Simulation summary

Sb2SSeTe, sheet, two layers, parallel, Te over Se by HSE03 (remark: doubtful) → EA 5.57 eV